Simulation summary

1. monoclinic Sr3 Zn11 (C2/m), neutral interstitial oxygen, 28-atom host supercell, Sr-rich regime: r²SCAN ΔE$_{f}$ -3.6 eV
2. tetragonal Ge4 Pt3 Ru1 Sr2 (P$\bar{4}$m2), neutral interstitial platinum, relative to the pure elements, supercell of 30 atoms: r2SCAN+D3(BJ) ΔE$_{f}$ 1.7 eV
3. cubic Cu6 O8 Sc1 (Fm$\bar{3}$m), neutral interstitial scandium, relative to the pure elements, supercell of 30 atoms: HSE06 (remark: doubtful: it includes the strain energy of another functional's geometry) ΔE$_{f}$ -4.1 eV
4. rhombohedral In6 O12 Re1 (R$\bar{3}$), neutral interstitial oxygen, relative to the pure elements, supercell of 38 atoms: r2SCAN+rVV10 (remark: doubtful: it includes the strain energy of another functional's geometry) ΔE$_{f}$ -0.6 eV